Simulation summary

* CoClF2 in P-1: r2SCAN+U+rVV10 electron effective mass m* 1.10 mₑ
* MnGe2O6 in C2/c: r2SCAN+U shifted to the HSE06 gap long-wavelength refractive index 2.03, electronic dielectric constant 4.11, n at 589 nm 2.11, double refraction at long wavelengths 0.038, birefringence at 589 nm 0.040, Abbe no. 15
* Ni2As2O7 in P1: r2SCAN+U C44 49.8 GPa, C55 60.6 GPa, C66 61.9 GPa, C14 9.0 GPa, C15 -0.5 GPa, C16 8.0 GPa
* Ca2BiSbO6 in R3: r2SCAN meta-GGA electron occupation of the 5p subshell per antimony atom 1.1, normalized first moment of the occupied Sb 5p projected density of states about the VBM -4.70 eV, electron occupation of the 2p subshell per oxygen atom 5.2, normalized first moment of the occupied O 2p projected density of states about the VBM -2.52 eV
* Ti5C4O in C2/m: r2SCAN meta-GGA shear modulus 192 GPa, Young's modulus 460 GPa, ν 0.20, mass density 5.01 g/cm3, inverse volume compressibility 255 GPa, universal elastic anisotropy (A_U) 0.00
* CaHf(PO4)2 in P-3m1: r2SCAN meta-GGA cohesive energy E_c including the spin-orbit interaction 6.14 eV atom⁻¹
* BaAu2Al3 intermetallic in Cmcm: r2SCAN meta-GGA N(E_F) with SOC 0.22 per eV per atom
* Mg3Ni2Ag intermetallic in P4/mmm: r2SCAN meta-GGA real part of the dielectric function at 633 nm -7.2, imaginary dielectric function ε_2(633 nm) 12
* MnIr3 intermetallic in I4/mmm, 193Ir Mössbauer spectroscopy: r2SCAN meta-GGA average Mössbauer isomer shift (IS) referenced to iridium metal 0.38 mm/s
* CaAg4Ge2 (calcium silver germanide) in Cmmm: r2SCAN meta-GGA plasma frequency ω_p 5.86 eV, rms electron group velocity at E_F 9.26 ×10⁵ m/s, product of electrical resistivity ρ and carrier mean free path λ 13.7 ×10⁻¹⁶ Ω m², plasma frequency along the direction where it is lowest 5.09 eV, highest plasma frequency ω_p in any direction 6.94 eV, electrical resistivity times electron mean free path (ρ·λ) for transport along the best axis 10.5 ×10⁻¹⁶ Ω m²
* Sr3WN4 (strontium tungsten nitride) in Pmn2_1: r2SCAN meta-GGA mean Sr Bader volume 19.7 Å3, mean W Bader volume 13.3 Å3, mean N Bader volume 20.7 Å3
* FrMg4Bi2Sb (francium magnesium bismuth antimonide) in P4/mmm: r2SCAN+rVV10 energy separation between the two highest valence bands 0.00 eV